[HISS] Cu2 Hf1 S1 Se2 (C2/m): computed band gap = 1.84 eV